Simulation summary

A Zn atom (neighbours O at 1.90, 1.93, 2.02 and 2.09 Å; nearest metal Zn at 2.88 Å; 2.78 Å from the defect) at interstitial H (charge 0; as H on metal; nearest metals Zn at 1.8 Å, Ga at 2.7 Å, Zn at 2.8 Å, Ga at 3.1 Å and Ga at 3.2 Å) in amorphous InGaZnO4 cooled from the melt at 3 K/ps was studied in HSE06 on r2SCAN geometries (remark: a learned potential made the glass; this form is never the stable one in HSE06), where its net s spin on the atom (in its PAW sphere) equals -0.001 electrons, its net p spin on the atom (in its PAW sphere) equals -0.001 electrons and its net d spin on the atom (in its PAW sphere) equals 0.002 electrons.